Calculated properties

BaSbBr (Pnma, no. 62) by vdW-DF3-opt2 -> net magnetic moment 0.0 μB per atom